Simulation summary

gaseous SnH(OMe)3, name: hydridotrimethoxotin; PBE0-D3(BJ)//ωB97X-D3(BJ) (remark: not checked against measurements); vertical ionization energy: 9.53 eV; adiabatic ionisation energy: 9.02 eV; adiabatic electron affinity Eea: 0.76 eV; vertical photodetachment energy of the anion: 2.30 eV
hydroxylated anatase TiO₂(001) with 4.7 × 10¹⁴ terminal OH cm⁻² and 3.1 × 10¹⁴ adsorbed HF cm⁻², A = 1.28 nm² per surface cell; r2SCAN+rVV10; mean net atomic charge (Bader) of added H with 1 O neighbours: 0.62 e; mean H-O bond length for added H bonded to 1 O: 0.971 Å
β-silicon nitride, vacant nitrogen site (VN), on N bonded to 3 Si at 1.74 Å on average, magnetization 1 μB per cell at charge 0 and 0 μB per cell at charge -1, not the lowest-energy form at charge 0; r2SCAN (remark: such energies were too low in their lab check); vertical optical emission energy, conduction band to defect, charge 0 before capture: 1.54 eV; vertical photoionization energy for electron emission from charge state -1: 3.53 eV; vertical emission energy for radiative hole capture at charge state -1: 1.46 eV; vertical photoionization energy for hole emission from charge state 0: 3.45 eV
BLiPt₃ in P6̄2m, r2SCAN lattice parameters and atomic positions; r2SCAN + Boltzmann transport with a constant mean free path (remark: this method missed its lab check; the bands' parts of the mean Hall coefficient nearly cancel, so unequal scattering could change even its sign; so anisotropic that a polycrystal's value can lie far from the mean); ordinary Hall coefficient R0 at 295 K in a weak field parallel to a (negative for electron-like carriers): 0.784 ×10⁻¹⁰ m³/C; ordinary weak-field Hall coefficient at 295 K with the field along the c axis (negative for electron-like carriers): -2.55 ×10⁻¹⁰ m³/C; directionally averaged low-field Hall coefficient R0 at T = 295 K: -0.328 ×10⁻¹⁰ m³/C